Calculated properties

We ran HSE06 on a Cu–Lu defect pair (Cu(i)–Lu(Hf)) in monoclinic HfO2 [P2_1/c] (q = +1, S = 1/2, approximately C1 symmetry) and found that its net spin on all the Cu atoms is 0.64 electrons, its net spin on all the Hf atoms is -0.01 electrons, its net spin on all the Lu atoms is 0.00 electrons and its net spin on all the O atoms is 0.37 electrons.